Calculated properties

Q: What does r²SCAN+rVV10 give for KVS3 in P2_1/m, monoclinic?
A: The absorptance averaged over the solar spectrum in the opaque limit is 71 %, the fraction of daylight transmitted by a 10-nm-thick film is 48 %, the width of the photon-energy range with hyperbolic dispersion is 0.00 eV and the mean imaginary part of the interband dielectric function from 800 to 2500 nm is 5.1.

Q: What does r²SCAN give for HfTe in I4_1md, tetragonal?
A: The absorptance averaged over the solar spectrum in the opaque limit is 51 %, the fraction of daylight transmitted by a 10-nm-thick film is 29 %, the width of the photon-energy range with hyperbolic dispersion is 0.00 eV and the mean imaginary part of the interband dielectric function from 800 to 2500 nm is 25.

Task: estimate the r²SCAN+rVV10 result for K2Sc2Sb2S in I4/mmm, tetragonal.
Answer: absorptance averaged over the solar spectrum in the opaque limit 67 %, fraction of daylight transmitted by a 10-nm-thick film 43 %, width of the photon-energy range with hyperbolic dispersion 0.00 eV and mean imaginary part of the interband dielectric function from 800 to 2500 nm 4.3

Task: estimate the r²SCAN result for La2Pd2AsP in P-6m2, hexagonal.
Answer: absorptance averaged over the solar spectrum in the opaque limit 55 %, fraction of daylight transmitted by a 10-nm-thick film 27 %, width of the photon-energy range with hyperbolic dispersion 0.00 eV and mean imaginary part of the interband dielectric function from 800 to 2500 nm 4.7

Task: estimate the r²SCAN result for Nb2PtS5 in C2/m.
Answer: absorptance averaged over the solar spectrum in the opaque limit 63 %, fraction of daylight transmitted by a 10-nm-thick film 45 %, width of the photon-energy range with hyperbolic dispersion 0.00 eV and mean imaginary part of the interband dielectric function from 800 to 2500 nm 16

Q: What does r²SCAN+rVV10 give for ordered Hg0.5Cd0.5Po in R3m, rhombohedral?
A: The absorptance averaged over the solar spectrum in the opaque limit is 63 %, the fraction of daylight transmitted by a 10-nm-thick film is 39 %, the width of the photon-energy range with hyperbolic dispersion is 0.00 eV and the mean imaginary part of the interband dielectric function from 800 to 2500 nm is 6.6.

Q: What does r²SCAN give for La2AgAuGe2 in P-6m2?
A: The absorptance averaged over the solar spectrum in the opaque limit is 49 %, the fraction of daylight transmitted by a 10-nm-thick film is 31 %, the width of the photon-energy range with hyperbolic dispersion is 0.00 eV and the mean imaginary part of the interband dielectric function from 800 to 2500 nm is 25.

Q: What does r²SCAN give for ordered Sn0.75Ge0.25 in P-4m2, tetragonal?
A: The absorptance averaged over the solar spectrum in the opaque limit is 55 %, the fraction of daylight transmitted by a 10-nm-thick film is 29 %, the width of the photon-energy range with hyperbolic dispersion is 0.00 eV and the mean imaginary part of the interband dielectric function from 800 to 2500 nm is 12.

Task: estimate the r²SCAN result for Ca2Au2AsP in P-6m2, hexagonal.
Answer: absorptance averaged over the solar spectrum in the opaque limit 58 %, fraction of daylight transmitted by a 10-nm-thick film 23 %, width of the photon-energy range with hyperbolic dispersion 0.00 eV and mean imaginary part of the interband dielectric function from 800 to 2500 nm 8.7

Q: What does r²SCAN+rVV10 give for Sr2Ag2BiAs in P-6m2, hexagonal?
A: The absorptance averaged over the solar spectrum in the opaque limit is 58 %, the fraction of daylight transmitted by a 10-nm-thick film is 22 %, the width of the photon-energy range with hyperbolic dispersion is 0.00 eV and the mean imaginary part of the interband dielectric function from 800 to 2500 nm is 4.8.

Q: What does r²SCAN+rVV10 give for Ba2Sc2Si2O in I4/mmm, tetragonal?
A: The absorptance averaged over the solar spectrum in the opaque limit is 58 %, the fraction of daylight transmitted by a 10-nm-thick film is 36 %, the width of the photon-energy range with hyperbolic dispersion is 0.00 eV and the mean imaginary part of the interband dielectric function from 800 to 2500 nm is 16.

Q: What does r²SCAN+rVV10 give for Yb2CdSb2 in Cmc2_1, orthorhombic?
A: The absorptance averaged over the solar spectrum in the opaque limit is 61 %, the fraction of daylight transmitted by a 10-nm-thick film is 39 %, the width of the photon-energy range with hyperbolic dispersion is 0.00 eV and the mean imaginary part of the interband dielectric function from 800 to 2500 nm is 11.